1. OH-terminated α-cristobalite SiO2(101) with 4.9 single Si-OH groups per nm², band of the O-H stretch of weakly hydrogen-bonded OH bonded to Si (the higher in wavenumber of 2 such; 2 modes per cell) at the reacting site before the step O-H* + Hf(MeCp)2Me(OMe) → O-Hf(MeCp)2(OMe)* + CH4, lateral cell size 1.6 nm²: GGA-PBEsol (remark: not checked against measurements) infrared intensity (per cell, field normal to the surface) 3.4 km/mol
2. Si(110) covered with hydrogen except at the reacting site, band of the antisymmetric B-H stretch of BH2 bonded to Ge (one mode per cell) at the reacting site after the step BH3(g) → BH2* + H* (at two bonded surface atoms (bare Ge and bare Ge)), lateral cell size 1.3 nm²: rev-vdW-DF2 (remark: not checked against measurements; the product may have lower forms) infrared intensity (per cell, field normal to the surface) 1.9 km/mol